Computed values

According to HSE06 on r2SCAN geometries, a Zn atom (neighbours O at 1.89, 1.95 and 2.04 Å; H at 1.74 Å; nearest metal Ga at 3.02 Å; 1.74 Å from the defect) at an O vacancy holding one H (charge -1; as H on metal; the missing O was bonded to 1 In and 2 Zn; nearest metals Zn at 1.9 Å, In at 2.2 Å, Zn at 2.4 Å, Ga at 3.0 Å and Zn at 3.5 Å) in InGaZnO$_4$ (amorphous) (remark: such values missed their lab check; a learned potential made the glass; metals trap two of the electrons, and in HSE06 such forms are almost never as stable as charge +1) has a nuclear quadrupole coupling constant C_Q of ⁶⁷Zn of 23.5 MHz and a quadrupolar asymmetry parameter η$_Q$ of 0.33.